Simulation summary

crystal  symmetry  theory  remark  K_0 [GPa]
PdPt₃Te₅Se₃  R3  LDA  doubtful: differences from other cells or methods may come from unequal k-meshes, smearings or other settings  116
BeAg₂SnS₄  I-4  PET-MAD-S 1.6 (machine-learned potential)  -  61
Ti2TaAlC2  P-3m1  HSEsol  -  203
AlGa₂PAs₂  C2/m  PBEsol  -  88
CaMnCl₄  P2/m  rVV10  -  22
Co₃NiAl₃  R3m  PET-OMat-S (machine-learned potential)  -  139
La₂YIn₃Se₆  C2/m  PBEsol  -  39
Y₂Sc₄P₂As₃Sb  Cm  r²SCAN  -  85
HfTiRh₆In₄  Amm2  MACE-MPA-0 (machine-learned potential)  -  127
Nb2V3Tl  Amm2  PET-OMat-S (machine-learned potential)  -  148
Sr₂Ga₂Ge  C2/m  PET-MAD-S 1.6 (machine-learned potential)  -  41
Mg6LaCu2  P4/mmm  SevenNet-l3i5 (machine-learned potential)  -  46